Bi diffusion by exchange with a vacancy in TaC in Fm-3m (on C's site, paired with a vacancy of C, rich limits set by the pure elements or spontaneous vacancies, ignoring other compounds) was studied in optB86b-vdW on r²SCAN geometries (remark: the same calculation in r2SCAN missed its lab check; may not be converged with the cell's size; diffusion in real samples may be far faster), where its Ta-rich activation energy for diffusion via equilibrium vacancies equals 3.48 eV and its C-rich activation energy for diffusion via equilibrium vacancies equals 4.07 eV.